Calculated properties

O-O dimer formed by self-trapped holes (peroxide, defect charge +2) in a-InGaZnO4 prepared at a cooling rate of 270 K/ps, mean across valence-band-edge sites, ε_F at the CBM, defect-free film as reference / HISS (remark: a learned potential made the glass; not checked against measurements, and a related check on crystals missed) / E^f (q = +2) 4.50 eV
wurtzite AlN with Mg on 25% of the cation sites and V on 12.5% of the cation sites, stress-free, one quasi-random Al30Mg12V6N48 cell, single domain / DFT-PBEsol (remark: not checked against measurements; the gap is narrow, which makes responses unsure) / piezoelectric constant e33 1.84 C/m² / piezoelectric constant e31 -0.58 C/m² / piezoelectric constant e15 -0.23 C/m² / e31,eff of a substrate-clamped thin film -1.49 C/m²
gaseous Te(SH)2, name: bis(sulfanyl)tellurium / binary-encounter-Bethe (BEB) theory on Hartree-Fock orbitals with an ωB97M-V threshold (remark: not checked against measurements) / total ionisation cross section σ_ion for 10 eV electrons 0.345 Å² / total ionisation cross section σ_ion for 12 eV electrons 1.49 Å² / total ionisation cross section σ_ion for 15 eV electrons 3.63 Å² / total ionisation cross section σ_ion for 20 eV electrons 6.92 Å² / total ionisation cross section σ_ion for 30 eV electrons 10.7 Å² / total ionisation cross section σ_ion for 50 eV electrons 13.0 Å²
reaction Mo((CH3)3CN)* → Mo(CH3C(CH2)(CH3)N)* + H* on Mo(111) / harmonic transition-state theory on optB88-vdW//rev-vdW-DF2 (remark: the same calculation in rev-vdW-DF2 missed its lab check on barriers) / log10 of the rate constant of the forward reaction in s⁻¹ at 200 °C 4.9 / log10 of the rate constant of the forward reaction in s⁻¹ at 300 °C 6.2 / log10 of the rate constant of the forward reaction in s⁻¹ at 400 °C 7.2 / log10 of the reverse reaction rate per site in s⁻¹ at unit coverages and 300 °C 5.0